[GGA-PBEsol] GaCo₃Mg₂ (R3̄m), neutral cobalt vacancy, pure-element reservoirs, 24-atom supercell: ΔEf = 1.2 eV
[r²SCAN+rVV10] scheelite-type YVO4 (I41/a), Au substituting for V, 1 in 4: M_tot per cell = 2 Bohr magnetons, maximum site-projected spin moment = 0.472 Bohr magnetons
[r²SCAN] CuY₂Mg₂ (010) surface (Ibam), slab thickness = 13.5 Å: near-Fermi-level density of states (DOS, window half-width ≈ 0.2 eV) = 0.898 states/eV per atom
[N12] MoYN₃ (001) surface (C2/c), slab thickness = 11.5 Å: calculated energy gap = 1.5 eV